Calculated properties

Formula  Case  Theory  Result
HNMe2 adsorbed on hydroxylated monoclinic HfO2(001), with 7.6 bridging OH per nm²  molecular adsorption, coverage 0.95 nm⁻²  r2SCAN+rVV10  shortest bond length between an N atom of the adsorbate and an Hf atom of the surface 2.46 Å; maximum change in C–N bond length upon adsorption 0.023 Å
SiH2N(CH3)2 adsorbed on Si-terminated HfSi(210) (axes b < c < a)  -  rev-vdW-DF2  closest N(ads)–Hf(surf) contact 2.37 Å; shortest bond between an Si atom of the adsorbate and an Si atom of the surface 2.33 Å; closest Si(ads)–Hf(surf) contact 2.79 Å; closest H(ads)–Hf(surf) contact 2.10 Å; longest carbon-nitrogen bond length in the adsorbate 1.49 Å; N–Si bond length in the adsorbate 1.82 Å